Compound; Theory; Result
hexagonal terbium(0001)/orthorhombic zinc orthostannate (101) [spinel (111)] interface; r²SCAN+rVV10; "shortest interfacial contact distance 2.14 Å; interface dipole potential 0.503 eV"
cubic pyrochlore calcium pyroniobate; r2SCAN meta-GGA; "misfit strain for the best symmetry-preserving match to GaN(0001) 13.7 %; minimum matching area on GaN(0001) within 2% lattice mismatch 140 Å²; ε_misfit for the best simple lattice match to GaN(0001) without symmetry breaking 13.7 %; epitaxial strain on GaN(0001) (best simple match) 13.7 %"